According to r2SCAN, Heusler DyPd₂Pb (remark: 4f moments left out) has a net magnetization of 0.00 μ_B/atom.
At the PBE level, CrV₃N₄ (chromium vanadium nitride) in P6̄m2 shows a net magnetization of 0.00 μ_B/atom.
According to r2SCAN, URhPtGaGe in P4/nmm has a net magnetization of 0.00 μ_B/atom.
At the r²SCAN+rVV10 level, CrTcCl₆ (chromium technetium chloride) in R3̄ shows a net magnetization of 0.12 μ_B/atom.
According to PBEsol, quaternary Heusler TiFeCoAl has a net magnetization of 0.00 μ_B/atom.
According to r²SCAN+rVV10, RbGa₂NbO₆ (rubidium gallium niobium oxide) in P6₃22 has a net magnetization of 0.00 μ_B/atom.
According to r2SCAN, NaCdSb (sodium cadmium antimonide) in Pnma has a net magnetization of 0.00 μ_B/atom.
At the PBEsol level, Cs₃TiS₄ (cesium titanium sulfide) in Pmm2 shows a net magnetization of 0.00 μ_B/atom.
According to r2SCAN, NiCoO(PO₄) in C2/c has a net magnetization of 0.00 μ_B/atom.
According to r2SCAN, Ag2RuO4 in Fd-3m has a net magnetization of 0.00 μ_B/atom.
According to r²SCAN+rVV10, Li2CuVS4 in I-4 has a net magnetization of 0.00 μ_B/atom.
According to HSEsol, AgAlGeSe4 in I-4 has a net magnetization of 0.00 μ_B/atom.
At the r²SCAN+rVV10 level, Tl₂Pt₃S₄ (thallium platinum sulfide) in R3̄m shows a net magnetization of 0.00 μ_B/atom.
At the r2SCAN level, SrNb₂O₆ (strontium niobium oxide) in P3̄c1 shows a net magnetization of 0.00 μ_B/atom.
According to r²SCAN+rVV10, InGaF4 in P4/mbm has a net magnetization of 0.00 μ_B/atom.
At the r2SCAN level, Li₂ZnO₂ (lithium zinc oxide) in C2 shows a net magnetization of 0.00 μ_B/atom.
At the r2SCAN level, Rb₃In₂CrO₆ (rubidium indium chromium oxide) in R3̄m (remark: the magnetic order is undecided) shows a net magnetization of 0.25 μ_B/atom.
At the r²SCAN+U level, NdMnReO₆ (neodymium manganese rhenium oxide) in P312 (remark: 4f moments left out) shows a net magnetization of 0.56 μ_B/atom.
At the r2SCAN level, ScP₂ (scandium phosphide) in P2₁/c shows a net magnetization of 0.00 μ_B/atom.
At the r²SCAN+rVV10 level, K2SeBr6 in P4/mnc shows a net magnetization of 0.00 μ_B/atom.
At the r2SCAN level, ScTi2MnRu4 in I41/amd shows a net magnetization of 0.00 μ_B/atom.
At the r2SCAN level, Lu2Zr3O9 in P1 shows a net magnetization of 0.00 μ_B/atom.
According to r²SCAN+rVV10, TlBiI₄ (thallium bismuth iodide) in P2/c has a net magnetization of 0.00 μ_B/atom.
According to r2SCAN, SrSO₃ in R3m has a net magnetization of 0.00 μ_B/atom.